Calculated properties

Within PBEsol, the (11$\bar{2}$0) surface of In$_{2}$Al$_{3}$As$_{4}$Sb [R3m, No. 160] (film thickness 8.4 Å) is found to have a nearest-neighbor distance averaged over all atoms of 2.503 Å, a vertical distance between the film's topmost and bottommost nuclei of 7.307 Å and a minimum atomic pair distance r$_{min}$ of 2.431 Å.
The (001) surface of Cu2Sb [P4/nmm] (6.2 Å film) was studied in PBE, where its nearest-neighbor distance averaged over all atoms equals 2.625 Å, its vertical distance between the film's topmost and bottommost nuclei equals 4.004 Å and its minimum atomic pair distance r$_{min}$ equals 2.516 Å.
The (11$\bar{2}$0) surface of PbSnSe$_{2}$ [R$\bar{3}$m, No. 166] (film thickness 8.5 Å) was studied in PBEsol, where its nearest-neighbor distance averaged over all atoms equals 2.782 Å, its vertical distance between the film's topmost and bottommost nuclei equals 6.354 Å and its minimum atomic pair distance r$_{min}$ equals 2.750 Å.
Within PBE, the (110) surface of thortveitite-type cadmium pyrovanadate (film thickness 11.1 Å) is found to have a nearest-neighbor distance averaged over all atoms of 1.817 Å, a vertical distance between the film's topmost and bottommost nuclei of 10.08 Å and a minimum atomic pair distance r$_{min}$ of 1.702 Å.
The (11$\bar{2}$0) surface of Al$_{2}$PAs [R3m, No. 160] (film thickness 5.9 Å) was studied in PBEsol, where its nearest-neighbor distance averaged over all atoms equals 2.372 Å, its vertical distance between the film's topmost and bottommost nuclei equals 4.494 Å and its minimum atomic pair distance r$_{min}$ equals 2.327 Å.
The (100) surface of LaCuOS (lanthanum copper oxysulfide) [P4/nmm, No. 129] (film thickness 6.0 Å) was studied in PBE, where its nearest-neighbor distance averaged over all atoms equals 2.271 Å, its vertical distance between the film's topmost and bottommost nuclei equals 4.387 Å and its minimum atomic pair distance r$_{min}$ equals 2.225 Å.
The (101) surface of InTe (indium monotelluride) [I4/mcm, No. 140] (film thickness 10.7 Å) was studied in PBEsol, where its nearest-neighbor distance averaged over all atoms equals 2.883 Å, its vertical distance between the film's topmost and bottommost nuclei equals 8.975 Å and its minimum atomic pair distance r$_{min}$ equals 2.678 Å.
The (11$\bar{2}$0) surface of RhPt [R$\bar{3}$m, No. 166] (film thickness 9.5 Å) was studied in PBEsol, where its nearest-neighbor distance averaged over all atoms equals 2.640 Å, its vertical distance between the film's topmost and bottommost nuclei equals 8.011 Å and its minimum atomic pair distance r$_{min}$ equals 2.605 Å.
The (11$\bar{2}$0) surface of Al$_{3}$InAsSb$_{3}$ [R3m, No. 160] (film thickness 4.3 Å) was studied in PBEsol, where its nearest-neighbor distance averaged over all atoms equals 2.659 Å, its vertical distance between the film's topmost and bottommost nuclei equals 4.581 Å and its minimum atomic pair distance r$_{min}$ equals 2.486 Å.
The (010) surface of Ta$_{2}$W$_{3}$Mo [Cmm2, No. 35] (film thickness 4.5 Å) was studied in PBEsol, where its nearest-neighbor distance averaged over all atoms equals 2.604 Å, its vertical distance between the film's topmost and bottommost nuclei equals 2.291 Å and its minimum atomic pair distance r$_{min}$ equals 2.535 Å.
Within PBEsol, the (10$\bar{1}$0) surface of alpha-calcium digermanide (film thickness 13.8 Å) is found to have a nearest-neighbor distance averaged over all atoms of 2.653 Å, a vertical distance between the film's topmost and bottommost nuclei of 13.31 Å and a minimum atomic pair distance r$_{min}$ of 2.460 Å.
The (100) surface of alpha-cristobalite SiO2 [P43212] (7.6 Å film) was studied in PBEsol, where its nearest-neighbor distance averaged over all atoms equals 1.624 Å, its vertical distance between the film's topmost and bottommost nuclei equals 4.578 Å and its minimum atomic pair distance r$_{min}$ equals 1.618 Å.